Simulation summary

Compound  Symmetry  Functional  Remark  Result
Al2LiTa  P4/mmm  GGA-PBEsol  -  crystallographic density Dx 6.61 g/cm³; energy relative to competing phases 77 meV per atom; total density of states (TDOS) at EF 0.30 per eV per atom
(100) BiCs3S3 surface  P213  r²SCAN  -  surface energy 0.18 J/m^2
(102) CoCuSb2Zn2 surface  I-42d  RPBE  relaxed again to a volume 9% larger than its try's  hydrogen adsorption energy calculated with the RPBE functional -0.25 eV
(21-30) Ca3K2P7Rh9 surface  P-6  r2SCAN+rVV10  -  surface energy 1.09 J/m^2